DFT results

With MACE-MPA-0 (machine-learned potential), we obtain for CoIrGe2 (P2_1, monoclinic) a polycrystalline shear modulus in the Voigt-Reuss-Hill approximation of 54.27 GPa, a modulus of elasticity (Hill average) of 142.1 GPa, a ν_H of 0.309, a longitudinal acoustic velocity (polycrystalline average) of 4.066 km s⁻¹, a transverse wave speed c_T in a polycrystalline solid of 2.139 km s⁻¹ and a Debye temperature Θ_D from the average sound velocity of 296.3 K.